Calculated properties

| crystal | space group | system | functional | remark | result |
|---|---|---|---|---|---|
| rutile (TiO2) | - | substitutional manganese on the titanium site, spin state with total moment 3 μB for defect charge 0 and 4 μB for defect charge -1 | r²SCAN | depends on the cell's size; such barriers missed their lab check, and real ones can be far lower | Marcus capture barrier (electron capture at charge 0) 0.00 eV |
| 4H-SiC | P6_3mc | complex of substitutional vanadium on the silicon site and substitutional chlorine on the carbon site, on the quasi-cubic site of C and the quasi-cubic site of Si, net spin 2 μB at charge +2 and 3 μB at charge +1 | DD-r2SCAN | the spin is unsure; other motions may carry the capture; the carrier moves to other atoms on the way, and a lower barrier may exist; such barriers missed their lab check, and real ones can be far lower | Marcus capture barrier (electron capture at charge +2) 0.15 eV |